Computed values

formula	system	method	remark	result
the fourth intermediate in the aqueous cleavage of the Si-N bond of Si(NH2)2(OH)-NHSiH3 (a cluster model of silicon nitride) by HF	2 further explicit waters, etchant at 1 mol/L, associative path; at this point: adduct	ωB97M-V/SMD//B3LYP-D4	-	Wiberg bond index (WBI) for the Si-N bond to the departing group 0.64; central Si atomic charge (IAO) 1.81 e; IAO charge q(N) of the leaving atom -1.20 e; Si-F Wiberg bond order (new bond) 0.47
INT1 of neutral hydrolysis of the Si-N bond in the Si₃N₄ cluster model Si(NH2)2(OH)-NHSiH3 in water	2 further explicit waters, in pure water, associative path; at this point: adduct	ωB97M-V/SMD//B3LYP-D4	-	Wiberg bond index (WBI) for the Si-N bond to the departing group 0.75; central Si atomic charge (IAO) 1.77 e; IAO charge q(N) of the leaving atom -1.18 e
fourth intermediate in the aqueous cleavage of the Si-N bond of SiF3-NHCH3 (a cluster model of SiCN) by H3PO4	3 further explicit waters, etchant at 1 mol/L, associative path; at this point: adduct	ωB97M-V/SMD//B3LYP-D4	-	Wiberg bond index (WBI) for the Si-N bond to the departing group 0.44; central Si atomic charge (IAO) 1.93 e; IAO charge q(N) of the leaving atom -0.61 e
first transition state for cleavage of the Si-N bond in the silicon nitride cluster model SiF3-NHSiH3 by aqueous HF2⁻	1 further explicit water, etchant at 1 mol/L, associative path; at this point: Si-F forms	ωB97M-V/SMD//B3LYP-D4	the vibrations don't confirm a saddle	Wiberg bond index (WBI) for the Si-N bond to the departing group 0.86; central Si atomic charge (IAO) 2.07 e; IAO charge q(N) of the leaving atom -1.23 e
silicon nitride cluster model SiF3-NHSiH3 in the second intermediate state of its Si–N bond-breaking reaction with HF in water	1 further explicit water, etchant at 1 mol/L, associative path; at this point: adduct	ωB97M-V/SMD//B3LYP-D4	-	Wiberg bond index (WBI) for the Si-N bond to the departing group 0.47; central Si atomic charge (IAO) 2.07 e; IAO charge q(N) of the leaving atom -0.96 e
fifth transition state in the aqueous cleavage of the Si-N bond of Si(NH2)(OH)2-N(SiH3)2 (a cluster model of silicon nitride) by HO2⁻ (keeping its O-O bond)	3 further explicit waters, etchant at 1 mol/L, associative path; at this point: Si-N breaks	ωB97M-V/SMD//B3LYP-D4	-	Wiberg bond index (WBI) for the Si-N bond to the departing group 0.22; central Si atomic charge (IAO) 1.79 e; IAO charge q(N) of the leaving atom -1.13 e
the second transition state in the aqueous cleavage of the Si-N bond of SiF3-NHSiH3 (a cluster model of silicon nitride) by F⁻	4 further explicit waters, etchant at 1 mol/L, associative path; at this point: Si-O forms	ωB97M-V/SMD//B3LYP-D4	-	Wiberg bond index (WBI) for the Si-N bond to the departing group 0.72; central Si atomic charge (IAO) 1.97 e; IAO charge q(N) of the leaving atom -1.20 e; Si-O WBO (bond being formed) 0.14
third intermediate in the aqueous cleavage of the Si-N bond of Si(NH2)2-NH in the ring Si(NH2)2NH(SiH2NH)3 (a cluster model of silicon nitride) by water (helped by H3PO4)	3 further explicit waters, etchant at 1 mol/L, associative path; at this point: adduct	ωB97M-V/SMD//B3LYP-D4	-	Wiberg bond index (WBI) for the Si-N bond to the departing group 0.67; central Si atomic charge (IAO) 1.70 e; IAO charge q(N) of the leaving atom -1.17 e
the third intermediate in the aqueous cleavage of the Si-N bond of Si(NHSiH3)(NH2)2-NH2 (a cluster model of silicon nitride) by water (helped by H3PO4)	3 further explicit waters, etchant at 1 mol/L, associative path; at this point: adduct	ωB97M-V/SMD//B3LYP-D4	-	Wiberg bond index (WBI) for the Si-N bond to the departing group 0.46; central Si atomic charge (IAO) 1.74 e; IAO charge q(N) of the leaving atom -0.77 e; Si-O Wiberg bond order (new bond) 0.70
second transition state of NH3-aided water attack on the silicon nitride model cluster Si(NHSiH3)2(NH2)-NHSiH3 in aqueous solution (Si–N cleavage pathway)	3 further explicit waters, etchant at 1 mol/L, associative path; at this point: H transfer	ωB97M-V/SMD//B3LYP-D4	-	Wiberg bond index (WBI) for the Si-N bond to the departing group 0.67; central Si atomic charge (IAO) 1.69 e; IAO charge q(N) of the leaving atom -1.16 e
the fourth intermediate in the aqueous cleavage of the Si-N bond of Si(NH2)(OH)2-NHSiH3 (a cluster model of silicon nitride) by water (helped by NH3)	3 further explicit waters, etchant at 1 mol/L, associative path; at this point: adduct	ωB97M-V/SMD//B3LYP-D4	-	Wiberg bond index (WBI) for the Si-N bond to the departing group 0.33; central Si atomic charge (IAO) 1.81 e; IAO charge q(N) of the leaving atom -0.94 e
fifth intermediate in the aqueous cleavage of the Si-N bond of Si(NHSiH3)(NH2)2-NH2 (a cluster model of silicon nitride) by H3PO4	3 further explicit waters, etchant at 1 mol/L, associative path; at this point: adduct	ωB97M-V/SMD//B3LYP-D4	-	Wiberg bond index (WBI) for the Si-N bond to the departing group 0.45; central Si atomic charge (IAO) 1.73 e; IAO charge q(N) of the leaving atom -0.75 e
SiF3-NHCH3 (solvent: water)	unreacted, with the bond to be attacked shown as a dash	ωB97M-V/SMD//B3LYP-D4	-	Wiberg bond index (WBI) for the Si-N bond to the departing group 0.89; central Si atomic charge (IAO) 2.08 e; IAO charge q(N) of the leaving atom -0.91 e; ε_HOMO -9.917 eV; LUMO level (possibly a diffuse orbital) 0.813 eV